First-principles data

Q: What does DFT-r2SCAN give for an In atom (with a share of the trapped electrons; neighbours O at 2.09, 2.14 and 2.18 Å; nearest metal In at 2.90 Å; 3.9 Å from the defect) at an O vacancy holding one H (charge -1; as H on metal; the missing O was bonded to 2 Ga and 1 Zn; nearest metals Ga at 1.8 Å, Ga at 1.9 Å, Zn at 2.4 Å, Zn at 3.1 Å and Zn at 3.3 Å) in amorphous InGaZnO4 with a low mass density of 5.24 g cm⁻³ (remark: a learned potential made the glass; metals trap two of the electrons, and in HSE06 such forms are almost never as stable as charge +1)?
A: The sphere-projected s population difference for the same atom (defective minus defect-free) is 0.18.

Q: What does DFT-r2SCAN give for an In atom (with a share of the trapped electrons; neighbours O at 2.04, 2.17, 2.28 and 2.33 Å; nearest metal In at 2.77 Å; 4.16 Å from the defect) at interstitial H (charge -1; as a hydroxyl; nearest metals Ga at 2.5 Å, Zn at 2.7 Å, In at 2.8 Å, Ga at 3.4 Å and Zn at 3.6 Å) in a-In–Ga–Zn–O with cation ratio In:Ga:Zn = 1:1:4 (remark: a learned potential made the glass; metals trap two of the electrons, and in HSE06 such forms are almost never as stable as charge +1; includes a lasting rearrangement of the glass)?
A: The sphere-projected s population difference for the same atom (defective minus defect-free) is 0.10.

Task: estimate the DFT-r2SCAN result for a Ga atom (with a share of the trapped electrons; neighbours O at 1.87, 1.87, 2.16 and 2.34 Å; nearest metal Ga at 2.68 Å; 1.59 Å from the defect) at an O vacancy (charge 0; the missing O was bonded to 2 Ga and 1 Zn; nearest metals Ga at 1.6 Å, Ga at 1.6 Å, Zn at 2.4 Å, Zn at 3.2 Å and Zn at 3.6 Å) in a-In–Ga–Zn–O with cation ratio In:Ga:Zn = 1:1:2 (remark: a learned potential made the glass).
Answer: sphere-projected s population difference for the same atom (defective minus defect-free) 0.09

Task: estimate the DFT-r2SCAN result for a Ga atom (with a share of the trapped electrons; neighbours O at 1.88, 1.91 and 1.95 Å; nearest metal Ga at 2.56 Å; 1.7 Å from the defect) at an O vacancy (charge 0; the missing O was bonded to 1 In and 2 Ga; nearest metals Ga at 1.7 Å, Ga at 1.7 Å, In at 2.5 Å, In at 2.9 Å and Ga at 3.2 Å) in amorphous In-Ga oxide (In:Ga = 1:1) (remark: a learned potential made the glass).
Answer: sphere-projected s population difference for the same atom (defective minus defect-free) 0.09

Q: What does DFT-r2SCAN give for an In atom (with a share of the trapped electrons; neighbours O at 2.23, 2.43, 2.44 and 2.44 Å; nearest metal Ga at 3.04 Å; 2.01 Å from the defect) at an O vacancy holding one H (charge -1; as H on metal; the missing O was bonded to 1 In and 2 Ga; nearest metals Ga at 1.9 Å, In at 2.0 Å, Ga at 2.4 Å, Ga at 3.4 Å and Ga at 3.6 Å) in amorphous In-Ga-O with In:Ga = 1:5 (remark: a learned potential made the glass; metals trap two of the electrons, and in HSE06 such forms are almost never as stable as charge +1)?
A: The sphere-projected s population difference for the same atom (defective minus defect-free) is 0.35.

Q: What does DFT-r2SCAN give for an In atom (with a share of the trapped electrons; neighbours O at 2.14, 2.24, 2.37, 2.41 and 2.47 Å; nearest metal In at 2.72 Å; 2.52 Å from the defect) at an O vacancy holding one H (charge -1; as H on metal; the missing O was bonded to 2 In and 2 Ga; nearest metals Ga at 1.9 Å, Ga at 2.4 Å, In at 2.5 Å, In at 2.6 Å and In at 2.7 Å) in amorphous In-Ga-O with In:Ga = 1:2 (remark: a learned potential made the glass; metals trap two of the electrons, and in HSE06 such forms are almost never as stable as charge +1)?
A: The sphere-projected s population difference for the same atom (defective minus defect-free) is 0.12.

Task: estimate the DFT-r2SCAN result for a Zn atom (with a share of the trapped electrons; neighbours O at 1.93 and 1.98 Å; nearest metal Zn at 2.47 Å; 1.63 Å from the defect) at an O vacancy holding one H (charge -1; as H on metal; the missing O was bonded to 1 Ga and 3 Zn; nearest metals Zn at 1.4 Å, Zn at 1.4 Å, Zn at 1.6 Å, Zn at 3.4 Å and Zn at 3.4 Å) in amorphous In-Ga-Zn oxide (In:Ga:Zn = 1:3:6) (remark: a learned potential made the glass; metals trap two of the electrons, and in HSE06 such forms are almost never as stable as charge +1).
Answer: sphere-projected s population difference for the same atom (defective minus defect-free) 0.10

Task: estimate the DFT-r2SCAN result for an In atom (with a share of the trapped electrons; neighbours O at 2.05, 2.14, 2.18 and 2.20 Å; nearest metal In at 2.78 Å; 4.86 Å from the defect) at interstitial H (charge -1; as a hydroxyl; nearest metals Ga at 2.4 Å, In at 2.5 Å, Ga at 2.6 Å, In at 2.6 Å and In at 2.7 Å) in amorphous In-Ga-O with In:Ga = 2:1 (remark: a learned potential made the glass; metals trap two of the electrons, and in HSE06 such forms are almost never as stable as charge +1).
Answer: sphere-projected s population difference for the same atom (defective minus defect-free) 0.08

Task: estimate the DFT-r2SCAN result for an In atom (with a share of the trapped electrons; neighbours O at 2.10, 2.17, 2.24 and 2.29 Å; nearest metal In at 2.92 Å; 1.67 Å from the defect) at an O vacancy holding one H (charge -1; as H on metal; the missing O was bonded to 3 In and 1 Ga; nearest metals In at 1.6 Å, In at 1.7 Å, In at 2.5 Å, In at 3.3 Å and In at 3.4 Å) in a-In–Ga–Zn–O with cation ratio In:Ga:Zn = 4:1:1 (remark: a learned potential made the glass; it may ionize in a larger cell; metals trap two of the electrons, and in HSE06 such forms are almost never as stable as charge +1).
Answer: sphere-projected s population difference for the same atom (defective minus defect-free) 0.10

Task: estimate the DFT-r2SCAN result for an In atom (with a share of the trapped electrons; neighbours O at 2.13, 2.19, 2.21 and 2.34 Å; nearest metal Ga at 2.72 Å; 2.93 Å from the defect) at interstitial H (charge -1; as a hydroxyl; nearest metals Zn at 2.4 Å, In at 2.5 Å, In at 2.5 Å, In at 2.6 Å and In at 2.9 Å) in amorphous In-Ga-Zn oxide (In:Ga:Zn = 2:3:1) (remark: a learned potential made the glass; metals trap two of the electrons, and in HSE06 such forms are almost never as stable as charge +1; includes a lasting rearrangement of the glass).
Answer: sphere-projected s population difference for the same atom (defective minus defect-free) 0.09

Q: What does DFT-r2SCAN give for an In atom (with a share of the trapped electrons; neighbours O at 2.20, 2.28, 2.29 and 2.31 Å; nearest metal Zn at 2.73 Å; 1.7 Å from the defect) at an O vacancy holding one H (charge -1; as H on metal; the missing O was bonded to 3 In and 1 Zn; nearest metals In at 1.7 Å, Zn at 2.0 Å, Zn at 2.2 Å, Zn at 2.7 Å and Zn at 3.0 Å) in amorphous In-Zn-O with In:Zn = 1:3 (remark: a learned potential made the glass; it may ionize in a larger cell; metals trap two of the electrons, and in HSE06 such forms are almost never as stable as charge +1)?
A: The sphere-projected s population difference for the same atom (defective minus defect-free) is 0.21.

Q: What does DFT-r2SCAN give for a Ga atom (with a share of the trapped electrons; neighbours O at 1.84, 1.92 and 2.02 Å; nearest metal In at 2.64 Å; 3.41 Å from the defect) at interstitial H (charge -1; as a hydroxyl; nearest metals Ga at 2.7 Å, In at 2.7 Å, In at 2.8 Å, In at 2.9 Å and In at 3.1 Å) in amorphous In-Ga-Zn oxide (In:Ga:Zn = 2:2:1) (remark: a learned potential made the glass; metals trap two of the electrons, and in HSE06 such forms are almost never as stable as charge +1)?
A: The sphere-projected s population difference for the same atom (defective minus defect-free) is 0.14.

Q: What does DFT-r2SCAN give for a Ga atom (with a share of the trapped electrons; neighbours O at 1.83, 1.88 and 1.89 Å; nearest metal In at 2.57 Å; 2.67 Å from the defect) at an O vacancy holding one H (charge -1; as H on metal; the missing O was bonded to 2 Ga and 1 Zn; nearest metals Zn at 1.9 Å, Ga at 2.0 Å, Ga at 2.7 Å, Ga at 3.2 Å and In at 3.4 Å) in a-In–Ga–Zn–O with cation ratio In:Ga:Zn = 1:3:2 (remark: a learned potential made the glass; metals trap two of the electrons, and in HSE06 such forms are almost never as stable as charge +1)?
A: The sphere-projected s population difference for the same atom (defective minus defect-free) is 0.09.

Task: estimate the DFT-r2SCAN result for a Ga atom (with a share of the trapped electrons; neighbours O at 1.91, 1.94 and 2.02 Å; nearest metal Zn at 2.48 Å; 1.62 Å from the defect) at an O vacancy (charge 0; the missing O was bonded to 1 Ga and 2 Zn; nearest metals Ga at 1.6 Å, Zn at 1.6 Å, Zn at 2.8 Å, Zn at 3.0 Å and Zn at 3.3 Å) in a-In–Ga–Zn–O with cation ratio In:Ga:Zn = 2:1:1 (remark: a learned potential made the glass).
Answer: sphere-projected s population difference for the same atom (defective minus defect-free) 0.14

Q: What does DFT-r2SCAN give for an In atom (with a share of the trapped electrons; neighbours O at 2.13, 2.31, 2.35 and 2.35 Å; nearest metal Zn at 2.99 Å; 1.78 Å from the defect) at an O vacancy (charge 0; the missing O was bonded to 3 In and 1 Zn; nearest metals In at 1.8 Å, Zn at 1.8 Å, In at 2.5 Å, In at 3.1 Å and Zn at 3.6 Å) in amorphous In-Ga-Zn oxide (In:Ga:Zn = 4:2:3) (remark: a learned potential made the glass)?
A: The sphere-projected s population difference for the same atom (defective minus defect-free) is 0.15.